Compound	Space group	Case	Functional	Remark	Result
PdPt2Sb2	R-3m	-	DFT-r2SCAN	-	cell parameter a 4.033 Å; lattice parameter c 21.25 Å
S6Y5	C2/m	-	DFT-r2SCAN	-	cell parameter a 6.767 Å; length of lattice vector b 11.70 Å; lattice parameter c 6.738 Å
SnPtO4	I41md	F substituting for O (next to 1 Pt and 2 Sn), 1 in 16	DFT-HSE06	-	cell parameter a 6.590 Å; lattice parameter c 6.382 Å; ⟨d⟩ from the doped site to its 3 NNs 2.160 Å; relative change in mean atomic volume 1.694 %
In2Ga6Se7S	-	Br substituting for Se (site 1 of 7) in a sheet, 1 in 14	DFT-r2SCAN	-	cell parameter a 3.851 Å; length of lattice vector b 13.29 Å; thickness t measured between outermost atomic centres 5.307 Å; ⟨d⟩ from the doped site to its 3 NNs 2.685 Å; per-atom area change ΔA/A0 1.394 %
Pd5SiZn2	Pbam	-	DFT-r2SCAN	-	cell parameter a 5.417 Å; length of lattice vector b 10.30 Å; lattice parameter c 4.035 Å; theoretical density 10.19 g/cm3; mean nearest-neighbor separation 2.492 Å; separation of the closest pair of atoms 2.404 Å
CCrNNb	P4/mmm	-	DFT-PBEsol	-	cell parameter a 3.075 Å; lattice parameter c 4.192 Å
C3Cu2S3	P-1	-	DFT-r2SCAN	-	cell parameter a 3.885 Å; length of lattice vector b 8.235 Å; lattice parameter c 8.319 Å
CrS6V2	P-1	Cr-site In, sublattice concentration 1/4	rVV10	doubtful	cell parameter a 3.329 Å; length of lattice vector b 7.063 Å; lattice parameter c 7.773 Å; ⟨d⟩ from the doped site to its 6 NNs 2.595 Å; relative change in mean atomic volume 4.972 %